Bi$_2$PbBa$_2$ (Cmc2$_1$, no. 36); GGA-PBEsol; ΔH$_f$ -0.72 eV/atom
Cu$_3$Au (P4/nmm, no. 129); GGA-PBEsol; ΔH$_f$ 0.01 eV/atom [experiment: Cu3Au (phase not stated): formation enthalpy -6.84 kcal/mol (298.15 K)]